Computed values

Crystal & Case & Method & Remark & Core-level O 1s binding-energy shift (relative to the same atom without the defect) [eV] \\
\hline
amorphous HfO2 sandwiched between TaN(001) electrodes with 4.8 additional O atoms/nm² & O atom (bonded to 3 Hf at 2.09 to 2.15 Å; 1.9 Å from the defect's centre; 4.3 Å into the amorphous HfO2 from the electrode's outer plane) at an O vacancy (3.8 Å into the amorphous HfO2 from the electrode's outer plane) in a stack & LAK ΔSCF on r2SCAN geometries & atoms' shifts narrowly missed their lab check; one small model of the interface; the stack has a lower, rebuilt form & 0.52 \\